Simulation summary

Crystal, Symmetry, Method, Volume [Å³/atom]
hexagonal Mn(OH)Br, P6_3mc, r²SCAN+U+rVV10, 14.7
rhombohedral PbIn2Br6, R3, r²SCAN+rVV10, 32.2